Computed values

monoclinic Pb3Sn3Se2Te4 (Cm, #8) / DFT-LDA / calculated widest band gap in the vicinity of the Fermi level 0.401 eV / calculated energy gap between occupied and unoccupied states 0.401 eV
monoclinic ordered Sn0.125Si0.875C (C2, #5), neutral native C interstitial, 48 atoms per supercell / M06-HF (remark: doubtful) / calculated widest band gap in the vicinity of the Fermi level 5.910 eV
tetragonal AgBGeO4 (I-4, #82), substitutional Si on the B site, 1 out of 4 / HSE06 hybrid DFT / calculated widest band gap in the vicinity of the Fermi level 3.153 eV / calculated energy gap between occupied and unoccupied states 0.000 eV
monoclinic ordered In0.75Al0.25P0.75Sb0.25 (Pm, #6), neutral Al antisite on the Sb site, 32 atoms per supercell / evGW0@r²SCAN (remark: doubtful: the k-points may have missed a band edge, or a crossing of bands) / calculated widest band gap in the vicinity of the Fermi level 0.562 eV / calculated energy gap between occupied and unoccupied states 0.562 eV
cubic BaCuAs (P213, #198) / HSE12+SOC / calculated widest band gap in the vicinity of the Fermi level 1.588 eV / calculated energy gap between occupied and unoccupied states 1.588 eV
rhombohedral InSe, substitutional Cr on the Se site (site 2 of 2), 1 out of 14 / r²SCAN+D3(BJ) / calculated widest band gap in the vicinity of the Fermi level 0.250 eV / calculated energy gap between occupied and unoccupied states 0.000 eV [observed: undoped InSe (γ, R3m): band gap = 1.25 eV (single crystal, 298 K, PL peak energy, exfoliated multilayer flake about 20 nm thick, photoluminescence)]
CdGa2Se2Te2 (P1) / HSE06 hybrid DFT / calculated widest band gap in the vicinity of the Fermi level 2.028 eV / calculated energy gap between occupied and unoccupied states 2.028 eV
monoclinic SnGe2STe2 (Pm, #6) / DFT-LDA / calculated widest band gap in the vicinity of the Fermi level 0.746 eV / calculated energy gap between occupied and unoccupied states 0.746 eV
orthorhombic TiGeO4 (Pmmm, #47), substitutional N on the O site (next to 3 Ge), N doping level: 6.25% / HSE06 hybrid DFT / calculated widest band gap in the vicinity of the Fermi level 3.016 eV / calculated energy gap between occupied and unoccupied states 3.016 eV / total spin magnetic moment of the cell 1 μ_B / highest spin moment of any atom 0.750 μ_B
tetragonal MnTe (I-4m2, #119), substitutional Sb on the Te site, 1 out of 16 / HSE06 hybrid DFT / calculated widest band gap in the vicinity of the Fermi level 1.634 eV / calculated energy gap between occupied and unoccupied states 0.472 eV / highest spin moment of any atom 4.406 μ_B [observed: undoped MnTe (NiAs type, P63/mmc): optical gap = 1.3 eV (bulk, p-d transition)]
trigonal ordered Zn0.5Cd0.5Te (P3m1, #156), substitutional Sb on the Te site (site 5 of 6), 1 out of 18 / DFT (PBEsol) / calculated widest band gap in the vicinity of the Fermi level 0.478 eV / calculated energy gap between occupied and unoccupied states 0.000 eV
monoclinic ordered MoS0.6Se1.4 (Cm, #8) / mBEEF / calculated widest band gap in the vicinity of the Fermi level 1.119 eV / calculated energy gap between occupied and unoccupied states 1.119 eV
rhombohedral ordered Rb0.5K0.5PbI3 (R3, #146), neutral native K interstitial, 30 atoms per supercell / r2SCAN meta-GGA / calculated widest band gap in the vicinity of the Fermi level 2.411 eV / calculated energy gap between occupied and unoccupied states 0.000 eV
trigonal ordered Mg0.125Cd0.875S0.125Se0.875 (P3m1, #156) / HSE06 hybrid DFT / calculated widest band gap in the vicinity of the Fermi level 1.671 eV / calculated energy gap between occupied and unoccupied states 1.671 eV
Ga4P3As (Pm), Al substituting for Ga (site 1 of 4), 1 in 16 / HSE06 hybrid DFT / calculated widest band gap in the vicinity of the Fermi level 1.169 eV / calculated energy gap between occupied and unoccupied states 1.169 eV [observed: GaP0.75As0.25 (alloy, F-43m): band gap = 2.12 eV (300 K, indirect, single-crystal epitaxial film, optical measurement)]
cubic InP (F-43m, #216), substitutional Li on the In site, 1 out of 16 / HSE06 hybrid DFT / calculated widest band gap in the vicinity of the Fermi level 1.476 eV / calculated energy gap between occupied and unoccupied states 0.000 eV [observed: undoped InP (zincblende, F-43m): band gap = 1.42 eV (direct)]